CdAs₂ (100)/hexagonal BN (0001) interface by r²SCAN+rVV10 with HSE06 band edges -> valence band offset ΔEv (positive if lower in BN) 2.65 eV, conduction band offset ΔEc (positive if lower in BN) -1.96 eV